DFT results

At the r2SCAN+rVV10 level, Al₄SiC₄ (Pnma) shows a modulus of rigidity (G) of 135 GPa and a Young's modulus of 324 GPa.

According to DFT-r2SCAN, CoNiSi₄ (P4/mmm) has a modulus of rigidity (G) of 88 GPa and a Young's modulus of 228 GPa.